Relaxed structures from a DFT study of interstitial F at the Si core of the 30° Shockley partial in SiC (F-43m)

They can include metastable forms and reference structures, such as a clean host or a free molecule. Learned potentials proposed many of the starting structures, and made any amorphous part.

The defect in the dipole's cell (C288FSi288, charge -1), relaxed in r2SCAN:
577
Lattice="16.4965 -15.1155 0.7512 15.6266 15.1155 -0.6638 0 0 12.3218" pbc="T T T"
C 9.608 7.231 -0.273
Si 20.335 5.346 -0.169
C 20.32 7.226 -0.173
Si 11.405 7.853 -0.189
Si 22.09 7.859 -0.226
C 11.422 9.753 -0.168
C 16.849 2.197 -0.057
Si 13.272 2.823 -0.092
C 13.221 4.711 -0.144
C 18.569 4.715 -0.128
Si 15.003 5.335 -0.125
C 14.985 7.224 -0.135
Si 16.766 7.848 -0.131
C 16.771 9.736 -0.105
Si 13.22 10.368 -0.109
Si 18.549 10.361 -0.123
C 18.57 12.247 -0.07
Si 11.669 0.3 0.043
C 13.269 12.263 -0.037
Si 15.069 12.897 -0.018
C 9.974 -0.362 0.118
C 13.5 -2.836 0.169
Si 9.991 -2.251 0.233
Si 20.622 -2.196 0.174
C 22.521 -5.334 0.317
C 24.324 -2.765 0.327
Si 8.253 -4.816 0.369
Si 24.315 -4.69 0.386
C 8.273 -2.995 0.364
C 6.463 -5.393 0.456
Si 4.708 -2.234 0.55
Si 26.155 -2.193 0.631
C 4.737 -0.337 0.66
Si 3.052 0.32 0.746
C 31.682 -0.321 0.847
C 26.323 -0.295 0.878
Si 29.929 0.319 0.896
C 3.239 2.21 0.917
Si 5.062 2.822 0.977
Si 24.681 0.517 1.093
Si 26.53 2.893 1.12
C 5.1 4.714 1.06
C 24.752 2.34 1.208
C 26.544 4.761 1.164
Si 6.906 5.321 1.192
Si 8.707 7.875 1.241
C 7.369 -0.502 1.262
C 8.785 2.146 1.319
C 10.524 4.703 1.327
Si 22.991 5.383 1.289
C 22.985 7.25 1.298
C 23.048 -0.311 1.407
Si 10.565 2.811 1.385
Si 21.262 2.847 1.391
C 15.901 4.711 1.423
C 21.234 4.728 1.362
Si 12.312 5.334 1.379
Si 17.672 5.339 1.412
C 12.304 7.227 1.362
C 17.656 7.224 1.404
Si 19.429 7.85 1.378
Si 14.091 7.851 1.402
C 14.106 9.743 1.429
C 19.43 9.731 1.399
Si 15.892 10.368 1.446
Si 19.588 0.32 1.548
C 14.177 2.195 1.471
C 19.513 2.204 1.461
Si 15.946 2.825 1.471
C 15.936 12.26 1.508
Si 17.723 12.894 1.497
C 12.523 -0.326 1.621
C 17.84 -0.32 1.583
Si 9.002 0.27 1.574
Si 14.277 0.31 1.583
C 14.4 -12.902 1.693
Si 16.188 -12.27 1.674
C 16.231 -10.382 1.733
Si 18.02 -9.753 1.745
Si 16.219 -4.718 1.742
C 16.171 -2.836 1.691
Si 12.609 -2.209 1.71
Si 17.938 -2.203 1.684
Si 12.692 -9.735 1.778
C 12.69 -7.858 1.799
C 18.032 -7.865 1.768
Si 14.466 -7.229 1.768
Si 19.82 -7.238 1.804
C 14.446 -5.349 1.756
C 19.811 -5.349 1.783
Si 10.888 -4.733 1.819
Si 21.595 -4.713 1.825
C 10.854 -2.854 1.784
C 21.552 -2.826 1.754
Si 7.361 -2.303 1.844
Si 23.321 -2.159 1.767
C 23.416 -7.884 1.919
Si 9.135 -7.248 1.898
C 9.124 -5.381 1.912
C 25.22 -5.326 1.964
Si 5.575 -4.764 2.01
C 5.59 -2.892 2.039
Si 27.022 -4.723 2.113
Si 5.801 0.275 2.116
C 27.063 -2.816 2.189
Si 28.882 -2.215 2.262
C 2.192 -0.326 2.278
Si 0.448 0.317 2.327
C 29.01 -0.317 2.415
Si 27.279 0.338 2.518
C 5.99 2.154 2.508
C 27.365 2.229 2.646
Si 25.664 5.378 2.731
F 24.765 0.364 2.767
Si 7.821 2.746 2.784
Si 23.888 2.915 2.821
C 7.814 4.665 2.768
C 23.886 4.769 2.814
Si 9.609 5.32 2.841
C 9.608 7.23 2.808
C 22.166 2.216 2.935
C 13.217 4.708 2.936
Si 20.339 5.348 2.91
C 14.986 7.224 2.945
C 20.322 7.229 2.906
Si 16.768 7.85 2.949
Si 11.404 7.853 2.889
Si 22.092 7.865 2.851
C 11.421 9.754 2.911
Si 22.228 0.332 3.023
C 11.481 2.184 2.967
C 16.853 2.197 3.021
Si 13.266 2.818 2.99
Si 18.614 2.828 2.996
C 18.572 4.715 2.951
Si 15.001 5.333 2.956
C 16.777 9.74 2.974
Si 13.218 10.369 2.972
Si 18.558 10.365 2.956
C 13.262 12.265 3.044
C 18.602 12.258 3.008
C 15.189 -0.321 3.129
C 20.498 -0.314 3.116
Si 11.586 0.301 3.136
Si 16.943 0.311 3.108
Si 15.061 12.896 3.062
C 17.062 -12.904 3.202
Si 18.86 -12.273 3.215
C 13.51 -2.842 3.249
C 18.855 -2.833 3.25
Si 15.272 -2.207 3.219
C 9.79 -0.344 3.218
Si 13.527 -12.263 3.253
C 13.565 -10.376 3.305
C 18.907 -10.383 3.286
Si 20.706 -9.761 3.341
Si 15.348 -9.747 3.283
C 15.355 -7.862 3.305
Si 17.139 -7.233 3.305
C 11.785 -5.36 3.344
C 17.121 -5.347 3.291
Si 13.554 -4.722 3.297
Si 18.903 -4.721 3.307
Si 9.946 -2.219 3.317
Si 20.632 -2.2 3.26
C 10.031 -7.873 3.411
C 20.724 -7.865 3.358
Si 11.803 -7.236 3.352
Si 22.52 -7.239 3.433
C 22.522 -5.327 3.398
C 24.328 -2.734 3.412
C 6.455 -5.376 3.535
Si 8.219 -4.736 3.455
Si 24.319 -4.673 3.467
C 8.18 -2.819 3.455
Si 4.769 -2.243 3.625
C 4.949 -0.349 3.716
Si 26.183 -2.189 3.752
Si 3.151 0.304 3.807
C 31.658 -0.322 3.926
Si 29.914 0.321 3.987
C 3.263 2.198 3.99
C 26.461 -0.317 4.134
Si 5.077 2.811 4.05
C 5.105 4.708 4.133
Si 26.544 2.903 4.235
C 26.551 4.767 4.256
Si 6.908 5.32 4.267
Si 8.707 7.874 4.321
Si 24.814 0.512 4.43
C 8.751 2.127 4.419
C 24.778 2.336 4.388
C 10.517 4.694 4.409
C 21.233 4.726 4.44
Si 22.988 5.386 4.369
C 12.302 7.223 4.441
C 22.984 7.252 4.372
C 14.18 2.195 4.548
C 19.51 2.203 4.54
Si 10.552 2.796 4.472
Si 15.947 2.825 4.548
Si 21.259 2.844 4.484
C 15.901 4.711 4.502
Si 12.308 5.33 4.459
Si 17.672 5.338 4.492
C 17.656 7.223 4.484
Si 14.09 7.849 4.481
Si 19.428 7.848 4.457
C 14.107 9.741 4.507
C 19.428 9.728 4.482
Si 15.893 10.368 4.524
Si 14.28 0.309 4.645
Si 19.584 0.32 4.636
C 15.938 12.26 4.582
Si 17.726 12.895 4.568
C 12.53 -0.329 4.668
C 17.836 -0.319 4.665
C 23.178 -0.279 4.661
C 14.394 -12.9 4.774
Si 16.184 -12.268 4.753
C 16.23 -10.38 4.814
Si 18.018 -9.749 4.826
C 18.033 -7.862 4.849
C 14.446 -5.348 4.84
Si 16.219 -4.717 4.823
C 10.855 -2.859 4.839
C 16.171 -2.835 4.773
C 21.568 -2.812 4.843
Si 12.61 -2.211 4.776
Si 17.937 -2.203 4.767
Si 8.93 0.262 4.824
Si 12.696 -9.732 4.865
C 12.692 -7.856 4.883
Si 14.467 -7.228 4.851
Si 19.822 -7.234 4.883
C 19.814 -5.344 4.864
Si 10.889 -4.737 4.886
Si 21.6 -4.707 4.911
Si 23.351 -2.159 4.886
C 23.417 -7.886 4.998
Si 9.135 -7.25 4.958
C 9.125 -5.385 4.956
C 25.219 -5.328 5.045
Si 5.572 -4.769 5.101
Si 7.338 -2.297 5.104
Si 27.026 -4.735 5.199
C 5.577 -2.902 5.151
C 27.071 -2.844 5.288
C 2.206 -0.323 5.321
Si 28.889 -2.218 5.354
Si 0.457 0.316 5.383
Si 5.724 0.292 5.369
C 29.052 -0.322 5.532
Si 27.326 0.333 5.641
C 5.958 2.178 5.606
C 7.341 -0.491 5.683
C 27.394 2.23 5.742
C 7.808 4.673 5.849
Si 25.656 5.395 5.816
Si 7.802 2.761 5.874
Si 23.875 2.936 5.922
C 23.875 4.794 5.896
Si 9.607 5.321 5.922
C 9.609 7.229 5.887
Si 22.09 7.859 5.931
C 11.497 2.186 6.045
C 22.151 2.231 6.023
C 13.221 4.711 6.015
C 18.569 4.714 6.031
Si 15.002 5.335 6.035
Si 20.335 5.345 5.99
C 14.985 7.224 6.025
C 20.32 7.225 5.985
Si 11.407 7.848 5.971
Si 16.765 7.848 6.029
C 11.426 9.744 5.993
Si 18.549 10.361 6.037
Si 22.218 0.346 6.137
C 16.85 2.197 6.102
Si 13.272 2.823 6.068
Si 18.612 2.83 6.076
C 16.772 9.736 6.055
Si 13.223 10.364 6.053
C 18.571 12.247 6.09
C 13.276 12.257 6.126
Si 15.075 12.895 6.144
C 15.172 -0.32 6.21
C 20.484 -0.307 6.188
Si 11.669 0.3 6.203
Si 16.933 0.309 6.189
C 17.066 -12.904 6.276
Si 13.541 -12.259 6.342
Si 18.865 -12.274 6.289
C 13.5 -2.836 6.33
C 18.853 -2.833 6.329
Si 15.266 -2.204 6.299
Si 20.625 -2.195 6.343
C 9.974 -0.362 6.278
C 13.572 -10.373 6.388
C 18.909 -10.384 6.361
Si 20.708 -9.766 6.418
Si 15.352 -9.745 6.365
C 15.357 -7.86 6.386
C 20.724 -7.869 6.437
Si 11.8 -7.228 6.433
Si 17.14 -7.233 6.386
C 11.777 -5.35 6.426
C 17.123 -5.347 6.372
Si 13.549 -4.719 6.378
Si 18.905 -4.719 6.387
Si 9.99 -2.251 6.393
C 10.023 -7.851 6.492
Si 22.52 -7.242 6.512
C 22.521 -5.334 6.479
Si 8.253 -4.815 6.528
C 8.273 -2.995 6.524
C 24.322 -2.762 6.5
C 6.462 -5.393 6.613
Si 24.316 -4.689 6.552
Si 4.708 -2.234 6.709
Si 26.153 -2.184 6.813
C 4.738 -0.338 6.82
Si 3.053 0.32 6.906
C 31.702 -0.323 7.01
C 26.31 -0.284 7.11
Si 29.957 0.318 7.066
C 3.24 2.211 7.077
Si 5.062 2.822 7.138
C 5.1 4.713 7.221
Si 26.528 2.902 7.302
C 26.546 4.769 7.331
C 7.369 -0.502 7.422
C 24.753 2.357 7.424
Si 6.906 5.32 7.352
Si 8.708 7.871 7.401
C 8.785 2.145 7.48
Si 10.565 2.81 7.545
C 10.524 4.702 7.488
C 21.23 4.735 7.524
Si 12.312 5.332 7.54
Si 22.984 5.4 7.452
C 12.305 7.224 7.523
C 22.98 7.263 7.457
Si 19.429 7.851 7.537
C 14.176 2.195 7.631
C 19.507 2.207 7.623
Si 15.944 2.826 7.63
Si 21.255 2.855 7.562
C 15.9 4.712 7.582
Si 17.671 5.34 7.571
C 17.656 7.225 7.564
Si 14.092 7.849 7.563
C 14.109 9.74 7.591
C 19.43 9.732 7.558
Si 15.894 10.367 7.607
C 17.835 -0.319 7.743
C 23.085 -0.303 7.664
Si 9.002 0.269 7.734
Si 14.275 0.31 7.742
Si 19.582 0.322 7.714
C 15.939 12.258 7.67
Si 17.725 12.893 7.658
Si 16.195 -12.268 7.835
Si 17.937 -2.201 7.845
C 12.522 -0.326 7.781
Si 24.725 0.534 7.751
C 14.413 -12.901 7.857
C 16.235 -10.381 7.894
Si 18.022 -9.752 7.906
Si 12.693 -9.732 7.942
C 18.034 -7.864 7.929
Si 14.467 -7.227 7.93
C 14.446 -5.348 7.917
C 19.812 -5.347 7.945
Si 16.219 -4.717 7.903
C 10.854 -2.853 7.944
C 16.17 -2.835 7.851
C 21.556 -2.823 7.922
Si 12.609 -2.208 7.87
C 12.691 -7.855 7.961
Si 19.821 -7.236 7.965
Si 10.888 -4.731 7.98
Si 21.596 -4.711 7.989
Si 7.361 -2.303 8.004
Si 23.329 -2.16 7.953
C 23.417 -7.886 8.08
Si 9.134 -7.243 8.059
C 9.124 -5.377 8.072
C 25.223 -5.332 8.125
Si 5.575 -4.763 8.169
C 5.59 -2.892 8.199
Si 27.027 -4.731 8.271
C 27.071 -2.833 8.346
Si 5.801 0.275 8.277
Si 28.889 -2.219 8.421
C 2.2 -0.327 8.44
Si 0.458 0.316 8.49
C 29.037 -0.321 8.573
Si 27.305 0.329 8.662
C 5.99 2.154 8.669
C 27.385 2.227 8.806
Si 7.821 2.745 8.944
C 7.814 4.664 8.928
Si 25.659 5.391 8.893
Si 23.882 2.958 8.984
C 23.873 4.807 8.975
Si 9.61 5.319 9.002
C 9.609 7.228 8.968
Si 22.09 7.873 9.013
C 11.481 2.184 9.128
C 22.157 2.231 9.099
C 13.217 4.707 9.097
C 18.568 4.718 9.112
Si 15.001 5.333 9.117
Si 20.334 5.355 9.07
C 14.987 7.223 9.107
C 20.32 7.234 9.066
Si 11.405 7.849 9.05
Si 16.768 7.849 9.111
C 11.423 9.748 9.07
C 16.778 9.74 9.136
Si 13.219 10.366 9.132
Si 18.559 10.365 9.118
Si 22.211 0.336 9.201
C 16.847 2.199 9.181
Si 13.266 2.818 9.151
Si 18.607 2.832 9.156
C 13.265 12.261 9.203
C 18.603 12.258 9.17
Si 15.064 12.895 9.223
C 15.183 -0.321 9.288
C 20.478 -0.308 9.277
Si 11.586 0.302 9.296
Si 16.934 0.312 9.267
C 17.067 -12.904 9.364
Si 13.538 -12.262 9.414
Si 18.863 -12.273 9.376
C 18.909 -10.383 9.447
Si 15.351 -9.746 9.444
C 13.509 -2.841 9.409
C 18.852 -2.832 9.411
Si 15.27 -2.207 9.379
Si 20.627 -2.194 9.423
C 9.79 -0.343 9.379
C 13.57 -10.374 9.465
Si 20.707 -9.761 9.502
C 15.357 -7.86 9.466
C 20.724 -7.865 9.519
Si 11.804 -7.231 9.513
Si 17.14 -7.232 9.466
C 11.786 -5.357 9.505
C 17.121 -5.347 9.452
Si 13.555 -4.721 9.458
Si 18.903 -4.72 9.468
Si 9.946 -2.218 9.478
C 10.031 -7.863 9.572
Si 22.52 -7.24 9.593
C 22.523 -5.329 9.559
Si 8.218 -4.732 9.616
Si 24.32 -4.682 9.627
C 8.179 -2.816 9.616
C 24.333 -2.75 9.57
C 6.454 -5.37 9.696
Si 4.77 -2.243 9.787
Si 26.181 -2.193 9.884
C 4.951 -0.35 9.878
Si 3.153 0.304 9.971
C 31.666 -0.323 10.088
Si 29.924 0.319 10.141
Si 24.777 0.53 10.115
C 26.425 -0.317 10.192
C 3.264 2.198 10.152
Si 5.077 2.811 10.212
C 5.106 4.708 10.295
Si 26.54 2.908 10.377
C 26.551 4.773 10.41
Si 6.908 5.319 10.428
C 24.781 2.35 10.493
Si 22.982 5.403 10.527
C 22.979 7.264 10.535
Si 8.707 7.872 10.481
C 8.751 2.127 10.58
Si 10.552 2.796 10.634
Si 21.247 2.856 10.636
C 10.517 4.694 10.571
C 21.227 4.737 10.6
Si 12.308 5.33 10.621
C 12.302 7.224 10.604
C 17.656 7.223 10.646
Si 14.09 7.849 10.644
Si 19.428 7.85 10.619
C 19.428 9.729 10.644
C 23.191 -0.273 10.749
C 14.179 2.195 10.71
C 19.5 2.208 10.698
Si 15.946 2.826 10.71
C 15.901 4.711 10.664
Si 17.672 5.339 10.654
C 14.107 9.741 10.67
Si 15.893 10.367 10.686
C 15.937 12.26 10.745
Si 17.725 12.895 10.73
C 12.529 -0.329 10.83
C 17.82 -0.319 10.822
Si 14.279 0.309 10.807
Si 19.56 0.324 10.787
C 14.402 -12.901 10.933
Si 16.188 -12.268 10.914
C 16.168 -2.836 10.933
Si 12.609 -2.211 10.938
Si 17.932 -2.202 10.927
C 16.232 -10.38 10.974
Si 12.696 -9.73 11.022
Si 18.019 -9.749 10.987
C 12.692 -7.854 11.043
C 18.033 -7.861 11.01
Si 14.467 -7.227 11.011
Si 19.822 -7.233 11.044
C 14.446 -5.347 11
C 19.815 -5.343 11.024
Si 10.889 -4.735 11.047
Si 16.219 -4.717 10.984
C 10.855 -2.858 11
C 21.571 -2.809 11
Si 23.355 -2.145 11.027
Si 8.931 0.262 10.986
Si 9.134 -7.245 11.12
C 9.125 -5.381 11.118
Si 21.601 -4.704 11.072
C 23.417 -7.887 11.158
C 25.221 -5.332 11.204
Si 5.572 -4.768 11.264
C 5.577 -2.902 11.314
Si 7.338 -2.296 11.266
Si 27.025 -4.734 11.352
C 27.069 -2.841 11.431
Si 28.885 -2.217 11.506
C 2.204 -0.323 11.485
Si 0.454 0.316 11.546
Si 5.724 0.292 11.531
C 29.031 -0.321 11.667
Si 27.294 0.331 11.724
C 7.341 -0.491 11.846
C 5.958 2.178 11.768
C 27.388 2.226 11.88
Si 7.802 2.761 12.036
Si 23.874 2.934 12.026
C 7.808 4.674 12.011
C 23.874 4.792 12.043
Si 25.656 5.394 11.969
Si 9.607 5.322 12.084
Si 22.189 0.346 12.221
C 11.498 2.186 12.207
C 22.145 2.233 12.161
Si 18.611 2.83 12.237
C 20.462 -0.308 12.324
C 17.065 -12.904 12.439
C 15.17 -0.32 12.373
Si 16.931 0.309 12.352
Si 13.536 -12.262 12.493
Si 18.865 -12.274 12.451
C 13.57 -10.376 12.546
C 18.909 -10.385 12.522
Si 15.351 -9.746 12.525
C 15.357 -7.861 12.546
Si 17.139 -7.233 12.547
C 17.122 -5.348 12.532
Si 13.549 -4.719 12.539
Si 18.904 -4.719 12.547
C 18.851 -2.833 12.488
Si 15.266 -2.205 12.46
Si 20.707 -9.766 12.579
C 20.724 -7.869 12.598
Si 11.8 -7.229 12.593
C 11.777 -5.351 12.586
C 10.023 -7.852 12.652
Si 22.52 -7.242 12.672
